DFT results

OFR2 gives HfNi₂B₂ (space group Fmmm) a density of states N(E) averaged over approximately E_F ± 0.4 eV of 0.534 states/eV per atom.
DFT-PBEsol predicts that KBa2InBr6 (space group R3) has a calculated E_gap of 3.54 eV.